Calculated properties

With PET-OMAD-S (machine-learned potential), we obtain for a (100)-oriented tetragonal rutile VO2 surface (slab thickness = 11.4 Å) a γ_surf of 0.71 J/m².
With SCAN, we obtain for a neutral C vacancy (site 1 of 2) in 4H-SiC [P63mc] (32-atom cell, Si-rich) (remark: doubtful: it includes the strain energy of another functional's geometry) a ΔE_f of 4.13 eV.
Calculations on the (110) surface of GeSiO4 [C2221] (10.2 Å film) with DFT (PBE) yield an EA of 4.36 eV.
With r2SCAN meta-GGA, we obtain for a (010)-oriented SnSiO4 surface [#65] (slab thickness = 13.0 Å) a γ_surf of 1.40 J/m².
With DFT (PBE), we obtain for a freestanding sheet of SrHfSe6 (remark: doubtful) a DOS within ~0.4 eV of E_F of 0.341 states/eV per atom.
Calculations on a neutral Y-on-Co antisite defect in YIrCoSi2 [#119] (25-atom cell, μ_i = μ_i(pure element)) with MACE-MPA-0 (machine-learned potential) yield a ΔE_f of 2.57 eV.
With DFT-LDA, we obtain for Ti5NiBPb2 [#38] a DOS within ~0.4 eV of E_F of 1.107 states/eV per atom and a maximum atom-resolved spin moment of 0.000 μ_B.
With DFT (PBE), we obtain for a (001)-oriented Ta2WSi6 surface [#21] (slab thickness = 13.1 Å) a mean NN distance of 2.551 Å, a slab thickness d between the centres of the outermost atoms of 11.10 Å and a shortest interatomic distance of 2.522 Å.